Formula  System  Functional  Remark  d_min(Al–Al) [Å]  Upper end of the Al–Al bond-length range [Å]  Al–F(ads) bond length [Å]
bare Al(111)  surface Al atom (bonded to 6 Al, and to F of the adsorbate; 0.3 Å above the adsorbate-free surface's top heavy atom; one of 2 alike) beside the adsorbed product of the step WF6 → WF5* + F*, coverage 0.91 per nm²  r²SCAN+rVV10  the product may have lower forms  2.82  2.92  1.86